Calculated properties

Q: What does BEEF-vdW on rescaled rev-vdW-DF2 geometries give for Ru in place of one Ti atom 0.8 Å below the Si/Ti-terminated TiSi(210) surface (axes b < c < a) (remark: the same calculation in rev-vdW-DF2 missed its lab check on pure metals)?
A: The substitution energy (Ru taken from solid Ru, Ti returned to solid Ti) is 0.64 eV and the segregation energy (from the like site 5.1 Å deep, negative if this site is favored) is -0.60 eV.

Task: estimate the G0W0@ωB97X-D3(BJ)//ωB97X-D3(BJ) result for gaseous GaHF2 (name: difluorohydridogallium).
Answer: binding energy of occupied level 1 (counted from the highest, with levels of like energy grouped) 13.5 eV

Q: What does GGA-PBEsol give for a single Cr atom adsorbed at the B step edge (triangular microfacet) of Au(111) (remark: the same calculation in r2SCAN+rVV10 missed its lab check on barriers)?
A: The hopping barrier on the upper terrace is 0.068 eV, the hopping barrier along the step's foot is 0.332 eV, the barrier for descending the step by a hop, from its upper edge is 0.436 eV, the Ehrlich-Schwoebel barrier by a hop (descent saddle less terrace saddle) is 0.346 eV, the barrier for descending the step by exchange, from its upper edge is 0.142 eV and the Ehrlich-Schwoebel barrier by exchange (descent saddle less terrace saddle) is 0.052 eV.

Task: estimate the PBEsol on HSE06 geometries result for an Ir_Al center in sapphire (Al₂O₃) (charge +3, spin 3/2, about C3 symmetry, nucleus: Al with 6 O at 1.78 to 2.12 Å, 2.92 Å from the atom with the most spin, mean of 3 alike) (remark: the isotropic part lacks core polarization).
Answer: isotropic ²⁷Al hyperfine coupling a 3.49 MHz and axial ²⁷Al hyperfine coupling b (A∥ = a + 2b) 0.93 MHz

Task: estimate the HISS result for B on Si's site with added H near the interface of pseudomorphic Si0.75Ge0.25 on Si(001) (3.4 Å into the Si from interface 1) (remark: one site in one model; a metastable level in HSE06; the passivant doesn't stay bonded at the defect; the same calculation in HSE06 missed its lab check).
Answer: transition level above valence band of Si0.75Ge0.25 (-1/-2) 0.68 eV

Q: What does r2SCAN+rVV10 give for the reaction Al-O + H2 → Al-H + H-O of one molecule with one Al-O bond in Al₂SiO₅ glass (at one 1.7 Å bond picked for a low transition state and for a low product, with the attacked Al bonded to 4 O, and the leaving O to 2 Al at an angle of 126° to the bond, with the molecule beside it, before it reacts) (remark: a learned potential made the glass)?
A: The Bader charge of the attacked Al is 2.48 e, the Bader charge of the leaving O is -1.61 e, the Bader charge of the molecule's attacking H is -0.01 e and the Bader charge of the transferred H is 0.00 e.

Q: What does RPBE on rescaled r2SCAN geometries give for a suspended (112̄0)-oriented film, 1 nm in thickness, of Ni₂Al₃ [#164] (5-atomic-layer-thick film) (remark: this method missed its lab check on elements' work functions)?
A: The work function is 4.60 eV.

Q: What does r2SCAN with half a core hole give for an O atom (neighbours Ga at 1.88 Å (which has 5 O), In at 2.16 Å (5 O), In at 2.20 Å (5 O), Ga at 2.20 Å (5 O); 1.39 Å from the defect) at an O vacancy (charge 0; the missing O was bonded to 2 In and 2 Ga; nearest metals In at 1.8 Å, Ga at 2.1 Å, Ga at 2.1 Å, In at 2.6 Å and Ga at 3.3 Å) in amorphous InGaO_x (In/Ga = 1/2) (broadening of 1 eV, energy axis shifted so the ZnO peak matches experiment) (remark: such values missed their lab check; a learned potential made the glass)?
A: The onset of the O K-edge absorption (where the cross-section reaches 0.25 Mb) is 531.92 eV, the centroid of the O K-edge absorption (over 528 to 548 eV) is 538.57 eV, the peak energy of the O K-edge absorption (1st of 2 peaks) is 534.9 eV and the peak energy of the O K-edge absorption (2nd of 2 peaks) is 539.8 eV.

Task: estimate the harmonic transition-state theory on RPBE//rev-vdW-DF2 result for the elementary step CHCHCHCHCCH₂C* + O* → CHCCHCHCCH₂C* + OH* on Ir(100).
Answer: log10 of the forward rate constant in s⁻¹ (200 °C, per site at unit coverages) -0.9, log10 of the forward rate constant in s⁻¹ (300 °C, per site at unit coverages) 1.6, log10 of the forward rate constant in s⁻¹ (400 °C, per site at unit coverages) 3.3 and log10 of the backward rate constant in s⁻¹ (300 °C, per site at unit coverages) -4.3

Q: What does HSE give for P on Ge's site next to P on Ge's site in diamond-cubic Ge [Fd-3m] (net spin 0 μB at charge +2 and 1 μB at charge +1) (remark: the pair isn't bound at some charges; from an extrapolated curve; such barriers missed their lab check, and real ones can be far lower)?
A: The classical capture barrier from the configuration-coordinate curves (electron capture at charge +2) is 0.11 eV, the Marcus capture barrier (electron capture at charge +2) is 0.03 eV and the Marcus capture barrier (hole capture at charge +1) is 0.02 eV.

Q: What does ωB97M-V//r2SCAN+rVV10 give for the reaction PH3(g) + Cl* → PH2* + HCl(g) (exchange with a surface group; the molecule's H atom bonds to the surface group's Cl atom, and the rest of the molecule stays on the surface) at a surface In atom on InAs (110) surface, otherwise clean (H on an adjacent As, 1.57 nm² surface cell) (remark: not checked against measurements)?
A: The adsorption energy before reaction (negative if bound) is -0.91 eV and the reaction energy (from the separated reactants to the separated products) is 1.07 eV.

Q: What does r²SCAN give for an O atom (bonded to 2 In, 1 Ga and 1 Zn; 3.28 Å from the defect) at interstitial H (charge -1; as H on metal; nearest metals In at 1.7 Å, Ga at 2.6 Å, In at 2.7 Å, Ga at 2.8 Å and Zn at 2.8 Å) in In-Ga-Zn oxide (amorphous, 1:4:1 metal atomic ratio) (remark: such values missed their lab check; a learned potential made the glass; usually not the lowest form at this charge)?
A: The quadrupole coupling C_Q of ¹⁷O is 2.14 MHz and the field-gradient asymmetry η is 0.73.

Task: estimate the rev-vdW-DF2 result for SiHBr₃ on Si-terminated Mo₅Si₃(110).
Answer: shortest bond from adsorbate H to surface Mo 2.13 Å, Br-Si bond length within the adsorbate 2.21 Å and Si-H bond length within the adsorbate 1.52 Å

Task: estimate the HSE result for Ti_ad on free-standing 1L 2H-MoS₂ at ε_biax = −2% (remark: the same atoms are lower as another defect; a charge is only barely stable; such values missed their lab check).
Answer: transition level above valence band (0/-1) 2.49 eV, transition level below conduction band (0/-1) 0.01 eV and transition level relative to the vacuum level (0/-1) -3.79 eV

Task: estimate the GGA-PBEsol result for Cu self-diffusion along the coincidence interface of Cu(111) with Ti-terminated TiN(111) (lattices matched 4:3 by surface cells, in-plane rotation 30°, TiN lattice strained to fit by -2.4% and -2.4%) (remark: the same calculation in r2SCAN missed its lab check; an idealized interface).
Answer: formation energy of the Cu vacancy 1.15 eV and formation energy of the Cu self-interstitial 1.84 eV

Q: What does r2SCAN+rVV10 on rev-vdW-DF2 geometries give for an ordered monolayer of the thiol C11H25NS (R-SH → RS* + H*, R = 11-aminoundecyl, H* on a surface anion) on clean monoclinic HfO₂(001) (surface density 3.79 molecules per nm², 1 in each cell) (remark: this kind of calculation missed its lab check; such changes were mostly too negative; the surface may rebuild to a lower form)?
A: The change in work function on coating (the step in the vacuum level, with no band bending) is -1.13 eV.

Task: estimate the LAK on r2SCAN geometries result for a Zn atom (neighbours O at 1.84, 1.84 and 1.89 Å; nearest metal Zn at 2.90 Å; 2.14 Å from the defect) at an O vacancy (charge +2; the missing O was bonded to 2 In and 2 Zn; nearest metals Zn at 2.1 Å, Zn at 2.5 Å, In at 2.5 Å, Zn at 2.9 Å and In at 2.9 Å) in amorphous In-Zn oxide (In:Zn = 1:3) (remark: such values missed their lab check; a learned potential made the glass; includes a lasting rearrangement of the glass).
Answer: quadrupole coupling C_Q of ⁶⁷Zn 62.5 MHz and field-gradient asymmetry η 0.15

Q: What does r2SCAN ΔSCF on r2SCAN+rVV10 geometries give for a surface Si atom (bonded to 3 Co, and to N of the adsorbate; 0.1 Å above the adsorbate-free surface's top heavy atom) beside intact adsorbed SiH3(NMe2) on (111)-oriented CoSi₂ with a bare surface ending in the atomic planes Si, Co, Si (areal coverage of 0.91 per square nanometer) (remark: its lab check passed, but had no case like this; at best metastable, as a reacted form is lower)?
A: The core-level Si 2p3/2 binding energy (from the Fermi level, calibrated to one measured line) is 99.39 eV, the core-level Si 2p3/2 binding-energy shift (relative to the substrate's own line) is 0.00 eV, the initial-state part of the Si 2p3/2 shift (relative to the substrate's own line) is 0.11 eV and the final-state (screening) part of the Si 2p3/2 shift (relative to the substrate's own line) is -0.11 eV.

Task: estimate the r2SCAN+rVV10 result for initially clean cubic TaN(100) with 7.8 nm⁻² of N replaced, each by 2 O (surface area of 0.77 nm² per cell) (remark: a rebuilt layer, which a real surface needn't reach; r2SCAN+rVV10's magnetism here may be an artefact; the slab may be too thin; the starting surface has a lower form).
Answer: number of broken back bonds in the cell 8

Q: What does r²SCAN give for the (N_O + Ge_Zr) complex in monoclinic ZrO₂ (charge +1, at a 3-fold site of O, C1 symmetry, local vibrational mode: the only one, mainly a stretch of O-N) (remark: its lab check passed, but had no case like this)?
A: The harmonic wavenumber is 860 cm-1, the harmonic wavenumber (¹⁵N in place of ¹⁴N at the defect's N) is 845 cm-1 and the harmonic wavenumber (¹⁸O in place of ¹⁶O at an O 1.49 Å from the defect's N) is 839 cm-1.

Task: estimate the r²SCAN result for a Ga atom (bonded to 4 O; 2.77 Å from the defect) at interstitial H (charge -1; as a hydroxyl; nearest metals Ga at 2.4 Å, Ga at 2.6 Å, Zn at 2.7 Å, Ga at 2.8 Å and Ga at 2.8 Å) in amorphous GaZnO_x (Ga/Zn = 1/1) (remark: not checked against measurements; a learned potential made the glass; metals trap two of the electrons; without the cell's charged background, about 0.2 eV higher per unit of positive charge; with the core hole its sign may differ).
Answer: initial-state Ga 1s binding-energy shift (relative to its element's mean in the defect-free film) 0.08 eV and initial-state Ga 1s binding-energy shift (relative to the same atom without the defect) 0.01 eV

Q: What does HSE06 on r2SCAN geometries give for an O atom (bonded to 4 In; 3.53 Å from the defect) at an O vacancy holding one H (charge +1; as H on metal; the missing O was bonded to 4 In; nearest metals In at 2.1 Å, In at 2.2 Å, In at 2.3 Å, In at 2.8 Å and In at 3.8 Å) in In-Ga-Zn oxide (amorphous, 4:1:1 metal atomic ratio) (remark: such values missed their lab check; a learned potential made the glass)?
A: The quadrupole coupling C_Q of ¹⁷O is -3.21 MHz.

Task: estimate the ωB97M-V/SMD//B3LYP-D4 result for aqueous Si–N hydrolysis of the SiF₃-N(SiH₃)₂ cluster model of SiN_x with water as the attacking species (with 1 more explicit water, in pure H2O, adduct-forming associative path) (remark: this method missed its lab check; ωB97M-V's Si-N barriers are far below those from measured etch rates).
Answer: gas-phase electronic part of the Gibbs energy barrier at 25 °C 55.9 kJ/mol, continuum solvation part of the Gibbs energy barrier at 25 °C -49.7 kJ/mol, zero-point part of the Gibbs energy barrier at 25 °C 8.9 kJ/mol, thermal enthalpy part of the Gibbs energy barrier at 25 °C -7.4 kJ/mol and entropic (-TΔS) part of the Gibbs energy barrier at 25 °C 54.4 kJ/mol

Task: estimate the r2SCAN+rVV10 result for the band of the rock of CH3 bonded to Si (the 3rd highest in wavenumber of 3 such; one mode per cell) at the reacting site after the step O-H* + SiMe3(NMe2) → O-SiMe3* + HNMe2 on SiO₂ (amorphous, dried, strained and exposed Si sites, 1.4 free OH/nm²) (in-plane cell area of 1.5 nm²) (remark: not checked against measurements; one small patch, and a learned potential made the glass; the product may have lower forms).
Answer: infrared intensity (per cell, field normal to the surface) 0.7 km/mol